Computed values

compound; symmetry; case; theory; net spin magnetic moment per cell [μB]; maximum site-projected spin moment [μB]
nickel orthosilicate; No. 227; Cu_Ni, site fraction 1/8; PBEsol; 15; 1.594